formula & space group & case & functional & remark & result \\
\hline
cubic In$_2$O$_3$ & - & Ga atom occupying an In lattice site adjacent to a N atom occupying an O lattice site, charge 0, spin 1/2, on the In site with 6 O at a mean 2.19 Å, about C1 symmetry, nucleus: In with 5 O at 2.10 to 2.22 Å and 1 N at 2.49 Å, 2.49 Å from the atom with the most spin & hybrid DFT (HSE06) & the isotropic part lacks core polarization & ¹¹⁵In HFC tensor principal value closest to zero -172 MHz; ¹¹⁵In A-tensor principal component (middle in magnitude) -211 MHz; principal ¹¹⁵In hyperfine coupling constant of largest magnitude -213 MHz \\
Au & Fm$\bar{3}$m, #225 & Cl interstitial migration & RPBE on rescaled r2SCAN geometries & not checked against measurements; the small cell strains the interstitial, raising its energy; the small cell strains the saddle, raising its energy; the barrier differs much at the rougher settings that chose the path & activation barrier for 3D migration neglecting zero-point vibrational energy 0.34 eV; energy barrier to diffusion in 3D with zero-point vibrational energy from r2SCAN 0.32 eV \\
aqueous cleavage of the Si-Si bond of SiF$_3$-SiF$_3$ (a cluster model of silicon) by water & - & 3 additional explicit water molecules, pure water, associative mechanism & PBE0-D3(BJ)/SMD//B3LYP-D4 & this method missed its lab check & relative free energy ΔG of the bond-cleaved intermediate Int3 bearing a new group on the centre at 25 °C (separated reactants taken as zero) 23.0 kJ/mol; relative Gibbs energy of the post-reaction complex (25 °C, separated reactants as zero) -104.3 kJ/mol \\
cubic Sc2O3 & Ia-3 & vacancy of Sc next to interstitial H, charge 0, on the Sc site with 6 O at 2.08 to 2.16 Å, atom: O with 1 H at 0.98 Å and 3 Sc at 2.15 to 2.24 Å, 1.0 Å from the defect & DFT (r2SCAN) & - & O Bader charge q (ground state) -1.41 e; Δq$_{Bader}$(O) relative to the pristine bulk -0.03 e \\
amorphous indium-gallium oxide (1:1 In:Ga) & - & O atom (neighbours Ga at 1.83 Å (which has 4 O), In at 2.08 Å (5 O), In at 2.22 Å (6 O)), defect-free, melt-quenched sample 5, broadened by 1 eV, energy scale aligned to the experimental peak of ZnO & LAK with a full core hole on r2SCAN geometries & such values missed their lab check; a learned potential made the glass & oxygen K-edge XAS onset (0.25 Mb cross-section threshold) 531.64 eV; absorption-weighted mean photon energy ⟨E⟩ at the O K edge from 528 to 548 eV 538.48 eV; O K-edge NEXAFS peak position (1st of 4) 533.0 eV; position of the 2nd of 4 oxygen K-edge absorption peaks 536.5 eV; position of the 3rd of 4 oxygen K-edge X-ray absorption peaks 539.3 eV; O K-edge XANES peak energy (peak 4 of 4) 542.9 eV \\
the gas-phase reaction PtF5 → PtF4 + F & - & - & CCSD(T)//PBE0-D3(BJ) & not checked against measurements; the program warned about an electronic state; spin-orbit coupling is treated only roughly & molar reaction enthalpy at 298 K 126.9 kJ/mol \\
m-HfO$_2$($\bar{1}$11) chlorinated to 9.2 Cl per nm² & - & reaction Hf(OH)4* → Hf vacancy + Hf(OH)4(g) at a top Hf atom (originally bonded to 4 O and 3 Cl), surface area of 1.31 nm² per cell & RPBE//r2SCAN+rVV10 & not checked against measurements; a state may be metastable; includes the strain of a crowded layer; may include a rearrangement of the surface & energy to desorb the etch product 1.88 eV \\
entrance-channel complex of the gas-phase IrCl3 + Al(C2H5)3 → Ir(C2H5)Cl2 + Al(C2H5)2Cl exchange reaction & - & triplet & ωB97X-D3(BJ) & - & Mayer bond index of the additional Ir–H bond joining the two reactants 0.21; total Hirshfeld charge of the reactant 1 fragment -0.31 e; net spin population on the first reactant fragment 1.07 \\